* chalcopyrite MgGeP2: DFT-r2SCAN formation energy -0.4 eV per atom
* CsCuS (Cmcm), -1.2% [010] uniaxial strain: DFT-r2SCAN volume 34 Å³ per atom
* BaCaNiSbO6 (F-43m): BLYP volume 13 Å³ per atom
* CdZn4Te5 (P3m1): PET-OMat-S (machine-learned potential) bulk modulus 41 GPa
* B19 TiPt (Pmma), +1.12% shear strain between [100] and [010]: MEAM (force field) (remark: without LO-TO splitting) highest zone-center phonon frequency 303 cm⁻¹
* MgZnAl (P-62m): r2SCAN-L formation energy -0.1 eV per atom
* Te2Se (Pnnm): DFT (LDA) (remark: doubtful: it includes the strain energy of another functional's geometry) energy relative to the R3m structure 82.76 meV/atom
* ScGa2AlN4 (I-4), on the lattice of ScIn2AlN4: DFT-HSE06 calculated band gap 3.3 eV